Simulation summary

[r2SCAN meta-GGA] MgAgZn (space group I4mm), on the lattice of MgRhZn: D(E) averaged from about 0.2 eV below to about 0.2 eV above E_F = 0.231 states/eV per atom, mean carrier speed at the Fermi energy = 11.52 10⁵ m/s, Drude plasma energy ħω_p averaged over directions = 7.823 eV, basal-plane Drude plasma energy ħω_p = 8.345 eV, c-axis unscreened plasma energy = 6.657 eV, (ρλ)_avg over directions = 10.30 10⁻¹⁶ Ω m²
[DFT-LDA] tetragonal AuNi2Pt3 (space group P4/mmm), at 5 GPa: D(E) averaged from about 0.2 eV below to about 0.2 eV above E_F = 1.504 states/eV per atom, spin polarisation near the Fermi level = -17.17 %, maximum site-projected spin moment = 0.435 Bohr magnetons
[DD-r²SCANH] Al2Se2Te (space group I41md), at 2 GPa: calculated band gap = 3.7 eV
[DFT (PBEsol)] LaAlSn2 (space group P-3m1): K_0 = 57 GPa